DFT results

PBEsol gives MgLi₂ [Fd3̄m] a cell volume per atom of 19.6 Å^3/atom.